First-principles data

crystal	system	method	remark	Ir–C distance in the transition state, breaking bond [Å]	magnitude of the imaginary vibrational wavenumber at the saddle point, slab kept rigid [1/cm]	Bader charge on the adsorbate in the transition state (net) [e]	zero-point energy contribution to the forward activation barrier [eV]
reaction Ir(Me-amd)(CO)* → Ir(Me-amd)* + CO* on Si-terminated IrSi(011) (axes b < a < c) precovered with 15.3 Si per nm²	1.57 nm² cell, Me-amd: N,N'-dimethylacetamidinate	rev-vdW-DF2	the surface itself rearranges; the layer is metastable	2.80	93	-2.08	-0.06